First-principles data

Within LAK on r2SCAN geometries, an O atom (bonded to 3 In and 1 Zn; 3.40 Å from the defect) at interstitial H (charge -1; as a hydroxyl; nearest metals Zn at 2.3 Å, In at 2.5 Å, In at 2.6 Å, In at 3.0 Å and Ga at 3.5 Å) in InGaZnO4 (amorphous, low density, 5.53 g/cm³) (remark: such values missed their lab check; a learned potential made the glass; metals trap two of the electrons, and in HSE06 such forms are almost never as stable as charge +1; includes a lasting rearrangement of the glass) is found to have a quadrupole coupling C_Q of ¹⁷O of -2.24 MHz.